1. Sc3Rh5B2 (P4/mbm), r2SCAN structure: r2SCAN v_F (Fermi-surface average) 4.87 ×10⁵ m/s
2. La2IrIn8 (P4/mmm), r2SCAN structure: LAK v_F (Fermi-surface average) 7.73 ×10⁵ m/s
3. ScCoB4 (Pbam), r2SCAN structure, axes c < a < b: LAK v_F (Fermi-surface average) 3.22 ×10⁵ m/s
4. V2H (C2/m), r2SCAN structure, axes b < a < c: PBEsol (remark: the lattice has imaginary phonons at 295 K in one or more functionals) v_F (Fermi-surface average) 4.40 ×10⁵ m/s
5. Na2Tl (C222_1), r2SCAN structure, axes a < c < b: LAK v_F (Fermi-surface average) 3.39 ×10⁵ m/s
6. Lu3Ir2Ge3 (Cmcm), r2SCAN structure, axes a < b < c: r2SCAN v_F (Fermi-surface average) 5.08 ×10⁵ m/s
7. LuCd3 (Cmcm), r2SCAN structure, axes c < a < b: r2SCAN v_F (Fermi-surface average) 8.14 ×10⁵ m/s
8. Al2Y (Fd-3m), r2SCAN structure: r2SCAN v_F (Fermi-surface average) 4.96 ×10⁵ m/s